Computed values

formula  system  functional  remark  site-averaged magnitude of C_Q for ¹⁷O (21 sites) [MHz]  ¹⁷O NMR quadrupolar coupling magnitude abs(C_Q), lowest of 21 sites [MHz]  ¹⁷O NMR quadrupolar coupling magnitude abs(C_Q), highest of 21 sites [MHz]  ¹⁷O NQCC (C_Q) magnitude scatter (1σ, N = 21 sites) [MHz]  ¹⁷O C_Q magnitude (mean of the 7 sites with 1 Ga and 1 Zn neighbors) [MHz]  size of the quadrupole coupling C_Q of ¹⁷O (mean over the 3 sites where it's bonded to 1 In, 1 Ga and 1 Zn) [MHz]
amorphous In-Ga-Zn oxide (In:Ga:Zn = 1:3:2)  hydroxyl's O at interstitial H (charge -1; with two electrons trapped on metals)  r²SCAN  such values missed their lab check; a learned potential made the glass; some sites may ionize in a larger cell; some sites include a lasting rearrangement of the glass; most sites are probably less stable than at charge +1  5.74  2.14  7.16  1.22  6.27  4.46